Calculated properties

## tetragonal Pt2Ge (space group I4/mmm)
r2SCAN meta-GGA results
ΔE_f: -0.44 eV atom⁻¹